(100) face of bare copper, ordered monolayer of the phosphonic acid C8H19O3P (R-PO(OH)2 → RPO3H* + ½ H2, R = octyl) | rev-vdW-DF2 (remark: not checked against measurements; a small difference, which magnifies errors; at one density or more, a proton has passed between the heads, so the equation gives their average form) | reaction energy per added molecule (on going from 4.51 to 5.26 per nm², negative if favourable) -2.1 eV
(110) face of bare tantalum, ordered monolayer of the phosphonic acid C4H11O3P (R-PO(OH)2 → RPO3H* + ½ H2, R = butyl) | r2SCAN+rVV10 on rev-vdW-DF2 geometries (remark: not checked against measurements; a small difference, which magnifies errors) | reaction energy per added molecule (on going from 3.72 to 4.35 per nm², negative if favourable) -3.8 eV
a-HfO2 slab with 6.7 surface OH per nm², inhibitor layer of diethyl disulfide (bound by Et2S2 → Et2S2*), supercell area of 1.19 nm² | ωB97M-V//r2SCAN+rVV10 (remark: r2SCAN+rVV10 missed its lab check on layers' densities and losses; one more molecule would fit; one patch of a glass that a learned potential made; this layer may not form) | reaction energy per added molecule (from 0 to 0.8 per nm²) -1.33 eV | reaction energy per added molecule (from 0.8 to 1.7 per nm²) -0.69 eV
(111) face of bare silver, ordered monolayer of the thiol C12H26S (R-SH → RS* + ½ H2, R = dodecyl) | r2SCAN+rVV10 on rev-vdW-DF2 geometries (remark: not checked against measurements; without the metal adatoms that real thiolates bind; a small difference, which magnifies errors) | reaction energy per added molecule (on going from 3.97 to 4.63 per nm², negative if favourable) -1.7 eV | reaction energy per added molecule (on going from 4.63 to 5.56 per nm², negative if favourable) -1.6 eV